Calculated properties

When orthorhombic Sb3Al3P5As in Pmm2, #25 is calculated with WC, the density of states within about 0.4 eV of the Fermi energy is 0.367 states/eV per atom.
We ran DFT-PBE on tetragonal LuCo9Si4 in I4/mcm, #140 and found that its maximum spin magnetic moment on a single atom is 0.940 μ_B.
We ran PET-MAD-S 1.6 (machine-learned potential) on rhombohedral MgGeN2 in R3m, #160 and found that its arithmetic mean of the Voigt and Reuss shear moduli is 82.11 GPa, its Hill-averaged Young's modulus is 205.2 GPa, its single-crystal elastic constant C11 is 273.8 GPa, its single-crystal elastic constant C12 is 85.19 GPa, its single-crystal elastic constant C13 is 47.21 GPa and its single-crystal elastic constant C33 is 323.9 GPa.
When tetragonal Li6O2ClI in P4/mmm, #123 is calculated with DFT-PBE, the ΔHf is -1.69 eV per atom.